compound  symmetry  theory  lowest zone-centre optic mode frequency (negative when imaginary) [cm⁻¹]
BaZnGeS₄  P2₁/m  PET-OMAD-S (machine-learned potential)  -71.84